First-principles data

## rhombohedral MoSr4O6 [R-3c, #167]
r2SCAN+rVV10 results
bulk modulus B: 107 GPa

## inverse Heusler Mn2CoSi [F-43m]
r2SCAN results
bulk modulus B: 168 GPa

## monoclinic GaCd2CuSeS3 [Cm, #8]
r2SCAN results
bulk modulus B: 67 GPa

## cubic Ti4CN3 [Pm-3m, #221]
LDA results
bulk modulus B: 313 GPa

## Ca3Pd7B2 [R-3m]
r2SCAN results
bulk modulus B: 113 GPa

## LaPr3Co8P8 [P4/mmm]
r2SCAN results
bulk modulus B: 114 GPa

## orthorhombic Fe2MnB4 [Immm, #71]
r2SCAN results
bulk modulus B: 233 GPa

## Ta3WRu [Cmcm]
r2SCAN results
bulk modulus B: 255 GPa

## tetragonal AlNi4 [P4/mmm, #123]
r2SCAN+rVV10 results
bulk modulus B: 211 GPa

## WRh3 [P63/mmc]
r2SCAN results
bulk modulus B: 312 GPa

## cubic CdMg3O4 [P-43m, #215]
r2SCAN+rVV10 results
bulk modulus B: 122 GPa

## monoclinic FeLi3K2O4 [P21/c, #14]
r2SCAN+U results
bulk modulus B: 63 GPa

## monoclinic MgAsSe3 [C2/m, #12]
r2SCAN+rVV10 results
bulk modulus B: 28 GPa

## trigonal NbTa2 [P-3m1, #164]
r2SCAN results
bulk modulus B: 194 GPa

## trigonal Ca3N2 [P-3m1, #164]
r2SCAN results
bulk modulus B: 69 GPa

## BaPt3Ga2 [P6/mmm]
LDA results
bulk modulus B: 146 GPa